Simulation summary

[r2SCAN] amorphous InGaZnO4, O atom (bonded to 2 Ga and 1 Zn; 3.42 Å from the defect) at an O vacancy (charge +2; the missing O was bonded to 1 Ga and 2 Zn; nearest metals Zn at 1.9 Å, Ga at 2.1 Å, Zn at 2.6 Å, Zn at 2.8 Å and Zn at 3.3 Å) (remark: not checked against measurements; a learned potential made the glass; without the cell's charged background, about 0.2 eV higher per unit of positive charge; with the core hole its sign may differ): initial-state O 1s binding energy relative to the average for oxygen in the defect-free film = 0.27 eV, initial-state chemical shift of the O 1s XPS binding energy from the same atom's defect-free value = 0.17 eV